First-principles data

| Crystal | Space group | Functional | Remark | Enthalpy of mixing ΔH<sub>mix</sub> from the P21/m end members YPSe and YPTe [meV atom⁻¹] |
|---|---|---|---|---|
| ordered YPTe<sub>0.5</sub>Se<sub>0.5</sub> | P-1 | BLYP | doubtful: it includes the strain energy of another functional's geometry | 27.52 |